{"formula": "β-Si3N4", "case": "O-P pair (O_N–P_Si), charge +1, spin 1/2, on the N site with 3 Si at a mean 1.73 Å, about Cs symmetry, nucleus: N with 1 P at 1.66 Å and 2 Si at 1.78 to 1.79 Å, 1.66 Å from the atom with the most spin, mean of 2 alike", "xc": "HSE06", "remark": "this charge is never the stable one", "¹⁴N isotropic hyperfine coupling constant [MHz]": 17.1, "axial part b of the ¹⁴N hyperfine interaction (A∥ = a_iso + 2b) [MHz]": 5.53, "quadrupolar coupling constant C_Q for nitrogen-14 [MHz]": -2.73, "electric field gradient asymmetry parameter": 0.84, "site spin magnetisation (Voronoi-cell integration) [electrons]": 0.098, "spin-up minus spin-down s occupation in the atom's PAW sphere [electrons]": 0.007}